Computed values

crystal & symmetry & theory & result \\
\hline
Rb$_{2}$Hg$_{7}$ & P-3m1 & DFT-r2SCAN & ε$_{2}$ at 3 eV excluding the intraband (Drude) term 15; ε$_{2}$ at 5 eV excluding the intraband (Drude) term 2.4 \\
Au5In & R32 & DFT-r2SCAN & reflectivity for light of wavelength 450 nm 54 %; reflectivity for light of wavelength 550 nm 76 %; reflectivity for light of wavelength 633 nm 85 %; reflectivity for light of wavelength 650 nm 85 % \\
C$_{16}$H$_{26}$Co$_{2}$O$_{4}$P$_{2}$ & P-1 & r2SCAN+rVV10 & hole effective mass at 2° from the a axis 16 m0; hole effective mass at 3° from the normal to the ac plane 38 m0 \\
Zr4Mn7Ge6 & Im-3m & DFT-r2SCAN & total magnetic moment per atom 0.8 μB/atom \\
MgZnSeS & P3m1 & DFT-r2SCAN & absolute value of the nuclear quadrupole coupling constant of zinc 2.67 MHz; highest-frequency Zn NQR line 0.802 MHz; electric field gradient V$_{zz}$ at Se -6.69 ×10²¹ V/m²; (V$_{xx}$ − V$_{yy}$)/V$_{zz}$ at the Se site 0.00; electric field gradient V$_{zz}$ at S 3.25 ×10²¹ V/m²; (V$_{xx}$ − V$_{yy}$)/V$_{zz}$ at the S site 0.00 \\
rubidium rhodizonate & C2/m & DFT-r2SCAN & shortest C–O distance 1.24 angstrom; shortest Rb–O distance 2.92 angstrom \\
Sr$_{2}$CaPt$_{4}$Sn$_{3}$ & P-4m2 & DFT-r2SCAN & ħω_p 3.79 eV; RMS Fermi velocity 5.03 ×10⁵ m/s; resistivity–mean free path product (ρλ) 18.1 ×10⁻¹⁶ Ω m²; ħω_p,min 2.90 eV; maximum plasma frequency 4.17 eV; best-axis ρλ 14.8 ×10⁻¹⁶ Ω m² \\
Sr2Rh2As2N & C2/m & DFT-r2SCAN & shortest Rh–N distance 1.97 angstrom; shortest Rh–As distance 2.44 angstrom; shortest Sr–N distance 2.69 angstrom \\
Sc$_{2}$N & P6$_{3}$mc & DFT-r2SCAN & electric field gradient V$_{zz}$ at N 0.48 ×10²¹ V/m²; (V$_{xx}$ − V$_{yy}$)/V$_{zz}$ at the N site 0.00; absolute value of the nuclear quadrupole coupling constant of nitrogen 0.238 MHz; highest-frequency N NQR line 0.178 MHz \\
Cs$_{2}$ReBr$_{5}$Cl & I4mm & r2SCAN+rVV10 & formation energy from the elements -1.3 eV atom⁻¹ \\
YGe$_{2}$TaO$_{8}$ & I-4m2 & DFT-r2SCAN & calculated energy band gap 4.2 eV \\
YMgSn & I4/mmm & DFT-r2SCAN & CIE 1976 lightness 74; CIELAB a* -2; yellowness (b*) 3; CIELAB chroma 4 \\